First-principles data

According to HSE06+BSE, Al3AsP2 in P3m1, no. 156 (uniaxially strained by +0.75% along [1-100]) has a refractive index at 589 nm including excitonic effects of 3.218.